We ran ωB97M-V/SMD//B3LYP-D4 on the second intermediate in the aqueous oxidation of the Ge-Si bond of GeH3-SiH3 (a cluster model of SiGe) by H2O2 with F⁻ (3 further explicit waters, etchant at 1 mol/L, its parts already together, multistep oxidation; at this point: with the bond broken and nothing in its place) and found that its IAO charge on the central Ge atom is -0.37 e and its q$_{IAO}$(leaving Si) is 1.06 e.

When the intermediate in the aqueous cleavage of the Ge-H bond of GeH3-H by NH2O⁻ (3 further explicit waters, etchant at 1 mol/L, direct path with no adduct; at this point: with the bond broken and a new group on the center) is calculated with ωB97M-V/SMD//B3LYP-D4, the IAO charge on the central Ge atom is 0.81 e, the q$_{IAO}$(leaving H) is -0.63 e and the WBI(Ge–O, new bond) is 0.68.